Simulation summary

Task: estimate the GGA-PBE result for a film with its surfaces parallel to the (110) planes of MoNi (approx. thickness: 11 Å, orientation: {100} (parent cubic basis), substitution: Pt for outermost Ni).
Answer: work function φ 4.7 eV